Simulation summary

At the r²SCAN+rVV10 level, C13H11CoNO6 (P-1, No. 2) shows an elastic constant (C44) of 9.2 GPa, an elastic constant (C55) of 13.0 GPa, an elastic constant (C66) of 12.6 GPa, an elastic constant (C14) of 1.5 GPa, an elastic constant (C15) of 3.2 GPa and an elastic constant (C16) of -4.6 GPa. At the r2SCAN level, orthorhombic Mn$_3$Pd$_4$Cu (Fmmm, no. 69) shows an elastic constant (C44) of 97.9 GPa, an elastic constant (C55) of 55.1 GPa and an elastic constant (C66) of 99.3 GPa. At the r²SCAN+rVV10 level, triclinic C$_4$H$_{10}$N$_8$O$_6$Sr (P$\bar{1}$, no. 2) shows an elastic constant (C45) of -11.1 GPa, an elastic constant (C46) of 4.1 GPa and an elastic constant (C56) of -0.6 GPa. According to r2SCAN, tetragonal Y$_5$PdAu$_4$ (P4/mmm, no. 123) has an elastic constant (C11) of 141 GPa, an elastic constant (C12) of 70.5 GPa, an elastic constant (C13) of 74.2 GPa, an elastic constant (C33) of 138 GPa, an elastic constant (C44) of 32.2 GPa and an elastic constant (C66) of 34.7 GPa. At the r²SCAN+rVV10 level, rhombohedral K$_3$Au$_3$Bi$_2$ (R$\bar{3}$m, no. 166) shows an elastic constant (C11) of 39.6 GPa, an elastic constant (C12) of 15.6 GPa, an elastic constant (C13) of 15.8 GPa, an elastic constant (C33) of 46.8 GPa, an elastic constant (C44) of 13.0 GPa and an elastic constant (C14) of -5.3 GPa. According to r2SCAN, hexagonal SrAg$_6$Ga$_4$ (P$\bar{6}$m2, no. 187) has an elastic constant (C11) of 113 GPa, an elastic constant (C12) of 76.8 GPa, an elastic constant (C13) of 51.0 GPa, an elastic constant (C33) of 116 GPa and an elastic constant (C44) of 22.2 GPa. According to r2SCAN, K4Na2Pd(HIO6)2·8H2O (P-1) has an elastic constant (C11) of 45.5 GPa, an elastic constant (C12) of 31.9 GPa, an elastic constant (C13) of 20.8 GPa, an elastic constant (C22) of 51.6 GPa, an elastic constant (C23) of 28.3 GPa and an elastic constant (C33) of 71.3 GPa. According to r2SCAN, orthorhombic Sc$_3$Ir$_2$Cu (Cmmm, no. 65) has an elastic constant (C44) of 69.5 GPa, an elastic constant (C55) of 70.1 GPa and an elastic constant (C66) of 33.8 GPa.